Hf6Zr2N (space group Fm-3m), W(Hf), 1 in 24 by vdW-DF3-opt1 -> density of states within about 0.4 eV of the Fermi energy 1.095 states/eV per atom
Hf3TaMn4 (space group P4/mmm), (110) facet, 8.7 Å film by r2SCAN meta-GGA -> magnetic moment per atom 0.86 μB per atom
Rh3Sn (space group P63/mmc), (10-10) facet, 14.5 Å film by r2SCAN meta-GGA -> surface energy γ 1.43 J m⁻²
MgYbGa4 (space group P-6m2), (11-20) facet, 6.5 Å film by r2SCAN meta-GGA -> density of states within about 0.2 eV of the Fermi energy 0.789 states/eV per atom
MgLaPd2 (space group R-3m) by GGA-PBEsol -> density of states within about 0.2 eV of the Fermi energy 0.480 states/eV per atom, mean carrier speed at the Fermi energy 4.984 10⁵ m/s, polycrystalline shear modulus in the Voigt-Reuss-Hill approximation 29.89 GPa, E_VRH 79.31 GPa, single-crystal elastic constant C11 121.0 GPa, single-crystal elastic constant C12 56.29 GPa
Sc2GaAl2N5 (space group R-3m), neutral Al-on-Ga antisite, 40-atom cell, from the pure elements by r2SCAN meta-GGA -> ΔE_f -2.42 eV
Nb5Cr4Fe (space group P4/mmm), (101) facet, 6.0 Å film by SevenNet-l3i5 (machine-learned potential) -> surface energy γ 2.28 J m⁻²
tricopper silicide (space group Pmmn) by HSE12 -> density of states within about 0.4 eV of the Fermi energy 0.203 states/eV per atom